With r2SCAN+SOC, we obtain for p-type conduction in As2 Rh1 (space group P2_1/c) (remark: The undoped crystal's own electrons and holes change the coefficient by 10 μV/K or more up to 10¹⁹ per cm³ at 600 K and up to 10²⁰ at 900 K, and the second set's often at heavier doping and lower temperature too. Those values hang on the gap, and on giving electrons and holes the same relaxation time. r2SCAN usually makes a gap too narrow. HSE06 gives these bands a gap of 0.68 eV) a Seebeck coefficient at 300 K (doping 1e+18 per cm³) of 492 μV/K, a Seebeck coefficient at 300 K (doping 1e+19 per cm³) of 304 μV/K, a Seebeck coefficient at 300 K (doping 1e+20 per cm³) of 162 μV/K and a Seebeck coefficient at 300 K (doping 1e+21 per cm³) of 52 μV/K.
Calculations on Ca2BrClF2 (space group P4mm) (at 600 K) with r2SCAN+rVV10 yield a cubic forces at classical thermal displacements percent of harmonic of 24, a four phonon percent of heat carrying phonons scattering of 15 and a tunnelling percent of conductivity of 17.